Calculated properties

Formula, System, Method, Lowest Wiberg bond order from Ru to the ligand's phenolic O, Highest Wiberg bond order from Ru to the ligand's phenolic O, Ru–OH2 Wiberg bond index
aqueous-phase [Ru(C6H4O2)2(H2O)2]−, "octahedral, doublet, ligand bound by 4 phenolic O; ligand, in any protonation state: catecholate", ωB97M-V/SMD//B3LYP-D4 with no outer waters, 0.44, 0.56, 0.25